First-principles data

compound & symmetry & method & reflection dip wavelength λ$_{dip}$ [nm] & reflectivity at the dip [%] \\
\hline
AgMgBa & Pnma, No. 62 & r2SCAN & 460 & 52 \\
AlPdNb & Cmcm, No. 63 & r2SCAN & 400 & 48 \\